KFeCl4 [P21/c], (001) surface, 14.6 Å film / HSE06 hybrid DFT / theoretical Eg: 3.62 eV
ordered In₀.₂Ga₀.₈Sb (010) surface [Imm2], slab thickness = 10.9 Å / DFT (PBEsol) / theoretical Eg: 0.39 eV
PtNiSc₂Se₇ [Imma] / vdW-DF / theoretical Eg: 0.00 eV
Pt₄Fe (110) surface [I4/m], slab thickness = 13.0 Å / HSE06 hybrid DFT / theoretical Eg: 0.00 eV
SrLaCuTe3 [P21/m] / HSE06 hybrid DFT / theoretical Eg: 1.15 eV
CoHf₂Sb [P2₁/m] / PBEsol+DMFT / theoretical Eg: 0.00 eV
SnCoHf₂ [P2₁/m] / HSEsol / theoretical Eg: 0.00 eV
PbCa₄Te₅ (100) surface [I4/mmm], slab thickness = 4.5 Å / DFT-LDA / theoretical Eg: 1.87 eV